Calculated properties

compound	symmetry	theory	atomic volume [Å3/atom]
InGa3O6	R3	PBEsol	10.4
tetragonal N2SnSr	No. 129	PBE	17.2